Computed values

DFT (PBEsol) gives V3Al3P8 (space group R3) a total magnetic moment per atom of 0.57 μ_B/atom.
DFT (PBE) gives PdCo2Fe3 (space group Cmmm) a total magnetic moment per atom of 2.09 μ_B/atom.
hybrid DFT (HSE06) predicts that VLi2Se2 (space group P-4m2) (strained +6.75% in shear between [001] and [100]) has a total magnetic moment per atom of 0.60 μ_B/atom.
DFT (PBEsol) gives FeCo2NiB2 (space group Cm) (+2.4% shear strain between [010] and [100]) a total magnetic moment per atom of 0.61 μ_B/atom.